DFT results

compound	symmetry	system	theory	result
rhombohedral GeMn6Si3	R3m, No. 160	-	PBEsol+DMFT	largest screened d-shell local moment in the paramagnetic phase 1.026 μB; max. d-shell μ_inst 2.161 μB; quasiparticle mass renormalization 2.450
trigonal C2HfV2	P3m1, No. 156	at the lattice parameters of HfTi2C2	PBEsol+DMFT	largest screened d-shell local moment in the paramagnetic phase 0.618 μB; max. d-shell μ_inst 1.898 μB; quasiparticle mass renormalization 1.515
tetragonal Au3Mn2	I4/mmm, No. 139	-	PBEsol+DMFT	largest screened d-shell local moment in the paramagnetic phase 3.905 μB; max. d-shell μ_inst 3.988 μB
WVSSe3	P3m1	-	PBEsol+DMFT	largest screened d-shell local moment in the paramagnetic phase 0.537 μB; max. d-shell μ_inst 1.937 μB; quasiparticle mass renormalization 1.438